Computed values

La4PtO8 (Cmmm), at 6 GPa; PBEsol; electron effective mass: 0.56 m0
CaB2O4 (I4/m); r2SCAN+D3(BJ) (remark: doubtful); electron effective mass: 1.26 m0
orthorhombic oxalonitrile (Pbca), under an applied pressure of 2 GPa; rev-vdW-DF2; electron effective mass: 1.85 m0
trigonal Mg2PbCl6 (P-31m), (0001) in-plane biaxial strain of +1.5%; HSE06 (remark: doubtful); electron effective mass: 0.85 m0
tetragonal Ca3PbSe4 (I4/mmm); TM; electron effective mass: 0.18 m0
double perovskite Ba2YSbO6 (Fm-3m); r2SCAN; electron effective mass: 0.43 m0
trigonal ordered Al0.5Ga0.5N (P3m1), +2.4% uniaxial deformation along [11-20]; HSE06; electron effective mass: 0.25 m0
triclinic LaNa2BiS4 (P-1), -1% uniaxial deformation along [001]; PBEsol; electron effective mass: 0.90 m0
orthorhombic Ga2AlB2N5 (Imm2), shear strain of +5.4% between the [010] and [001] directions; TM (remark: doubtful); electron effective mass: 0.43 m0
C20H13Br2P (P-1); rVV10; electron effective mass: 2.28 m0
orthorhombic Ba5SrTi4O14 (Amm2), under an applied pressure of 3 GPa; r2SCAN-L; electron effective mass: 0.68 m0
tetragonal Ta2Co2AlAs (I-42d); r2SCAN (remark: doubtful); electron effective mass: 1.37 m0